r2SCAN run on A15 Mo3Ge, (310) facet finished: vacuum work function = 4.35 eV
HSEsol run on ordered Ga0.5Al0.5Sb (R3m, no. 160) finished: total magnetic moment per atom = 0.00 Bohr magnetons per atom
r2SCAN run on HoFeB4 (Pbam) (remark: 4f moments left out; the magnetic order is undecided) finished: total magnetic moment per atom = 0.00 Bohr magnetons per atom
r2SCAN run on Cr11K3S18 (C2/m, no. 12) finished: computed bandgap = 1.34 eV